DFT results

Crystal & Case & Functional & Remark & Result \\
\hline
amorphous In-Ga-Zn oxide (In:Ga:Zn = 10:1:1) & H atom (of a hydroxyl; nearest O at 0.986 and 1.68 Å; its O has In at 2.13 Å (which has 5 O), In at 2.16 Å (6 O)) at interstitial H (charge -1; as a hydroxyl; nearest metals In at 2.4 Å, In at 2.5 Å, In at 2.7 Å, In at 2.9 Å and Ga at 3.2 Å) & LAK on r²SCAN geometries & such values missed their lab check, which had only other elements; a learned potential made the glass; it may ionize in a larger cell; metals trap two of the electrons, and in HSE06 such forms are almost never as stable as charge +1; includes a lasting rearrangement of the glass & quadrupole coupling C_Q of ²H 0.225 MHz; field-gradient asymmetry η 0.08 \\
parallel bilayer of MgCl2 on GaS with its upper layer shifted 5/12 of the cell's long diagonal from AbbA AbC stacking & sites lettered bottom to top, anions in capitals, strained to a common lattice, AbbA BcA at 1/3 & r²SCAN+rVV10 & not checked against measurements & energy relative to AbbA BcA stacking 6.02 meV per unit cell; interlayer spacing between the facing atomic planes 3.237 Å; electrostatic potential step (vacuum above minus below) 91.0 mV \\